{"formula": "PtRhCuAl3", "sg": "I4/mmm", "xc": "PBEsol", "mean atomic volume [A^3/atom]": 13}
{"formula": "K2MgGeCl6", "sg": "R-3", "xc": "PET-OMat-S (machine-learned potential)", "min. optical phonon freq. at Γ (imag. as negative) [cm⁻¹]": -27.77}
{"formula": "WMoSe4", "sg": "#187", "xc": "PBEsol+DMFT", "largest persistent d-electron local moment in the paramagnet [μB]": 0.027, "instantaneous d-shell moment (maximum over sites) [μB]": 1.756}
{"formula": "CdGaSbTe", "sg": "#160", "case": "+2.25% biaxial strain in (0001), no Poisson relaxation", "xc": "LDA", "E_strained − E_unstrained [meV/atom]": 10.35, "average in-plane normal stress (+ tensile, − compressive) [GPa]": 2.306}